First-principles data

When the reaction O-H* + Ru(tmm)(CO)3 → O-Ru(CO)3(tmm·H)* (Ru(tmm)(CO)3 = tricarbonyl(trimethylenemethane)ruthenium) on aminated m-HfO2(001) slab carrying bridge-bonded NH2 (3.8 nm⁻²) and bridge-bonded OH (3.8 nm⁻²) (lateral cell area: 1.06 nm²) is calculated with r2SCAN+rVV10 (remark: this method missed its lab check on barriers; a lower path may exist; crowded by its periodic images; the slab has a lower form), the apparent activation energy relative to the separated reactants is 1.88 eV.
When the reaction [C3H7O]* + MoCl5 → Cl* + [C3H7O]MoCl4 at a full inhibitor layer of isopropanol (bound by iPrOH → C3H7O* + ½ H2; 5.0 per nm²) on bare TiN(100) slab (lateral cell area: 1.78 nm²) is calculated with rev-vdW-DF2//r2SCAN+rVV10 (remark: not checked against measurements; from a constrained structure, not a true saddle), the apparent activation energy relative to the separated reactants is 1.26 eV.
When the reaction Mo(cht)(CO)3 → Mo(cht)(CO)2* + CO* (Mo(cht)(CO)3 = tricarbonyl(cycloheptatriene)molybdenum) at a full inhibitor layer of pyridine (bound by pyridine → C5H4N* + ½ H2; 4.7 per nm²) on pristine W(110) (lateral cell area: 1.48 nm²) is calculated with r2SCAN+rVV10 (remark: not checked against measurements; a higher saddle may lie on the way; the inhibitors move aside, over an unknown barrier), the apparent activation energy relative to the separated reactants is 1.94 eV, the activation barrier relative to the adsorbed state is 2.56 eV and the transition-state destabilization by the inhibitor (positive if raised), inhibited minus uninhibited surface at their respective best sites is 8.01 eV.
We ran rev-vdW-DF2//r2SCAN+rVV10 on the reaction [C4H7O2]* + Hf(NMe2)4 → NMe2* + [C4H7O2]Hf(NMe2)3* (Hf(NMe2)4 = tetrakis(dimethylamido)hafnium) at a full inhibitor layer of butanoic acid (bound by nPrCOOH → C4H7O2* + ½ H2; 6.1 per nm²) on pristine Cu(111) (lateral cell area: 1.48 nm²) (remark: not checked against measurements; a surface atom is drawn up, over an unknown barrier; from a constrained structure, not a true saddle) and found that its apparent activation energy relative to the separated reactants is 3.24 eV and its activation barrier relative to the adsorbed state is 3.75 eV.
We ran optB88-vdW//r2SCAN+rVV10 on the reaction [C4H10O3Si]* + Ru(tmm)(CO)3 → [C4H10O3Si]Ru(tmm)(CO)2* + CO (Ru(tmm)(CO)3 = tricarbonyl(trimethylenemethane)ruthenium) at a full inhibitor layer of butyltrihydroxysilane (bound by Si(nBu)(OH)3 → SiC4H11O3* + ½ H2; 5.1 per nm²), less one molecule per cell, on pristine Ru(0001) (lateral cell area: 1.57 nm²) (remark: not checked against measurements; the reference layer relaxed to a lower form) and found that its apparent activation energy relative to the separated reactants is 1.75 eV, its activation barrier relative to the adsorbed state is 2.45 eV, its ΔE_r for forming the adsorbed products from the non-interacting reactants is 1.69 eV and its overall energy change of reaction from isolated reactants to isolated products is 1.87 eV.
When the reaction O-[C6H15Si]* + Ru(EtCp)2 → O-Ru(EtCp)* + [C6H15Si]EtCp (Ru(EtCp)2 = bis(ethylcyclopentadienyl)ruthenium) at a full inhibitor layer of (tert-butyl)(dimethylamino)dimethylsilane (bound by SiMe2(tBu)(NMe2) + H* → SiC6H15* + C2H7N; 2.1 per nm²), less one molecule per cell, on a-SiO2 (4.1 OH/nm²) (lateral cell area: 1.45 nm²) is calculated with ωB97M-V//r2SCAN+rVV10 (remark: not checked against measurements; from a constrained structure, not a true saddle; one patch of a glass that a learned potential made; the slab has a lower form), the apparent activation energy relative to the separated reactants is 4.13 eV and the activation barrier relative to the adsorbed state is 5.19 eV.